First-principles data

| Compound | Symmetry | System | Functional | Electronic density of states near the Fermi level (within about 0.2 eV) [states/eV per atom] | DOS spin polarization near EF [%] | VRH shear modulus G [GPa] | VRH Young's modulus [GPa] | Elastic stiffness c11 [GPa] | Elastic stiffness c12 [GPa] |
|---|---|---|---|---|---|---|---|---|---|
| tetragonal Co1 Ta2 W2 | I4/mmm | on the lattice of Ta2W2Ru | PBEsol | 0.748 | 19.74 | 85.06 | 225.6 | 342.8 | 192.8 |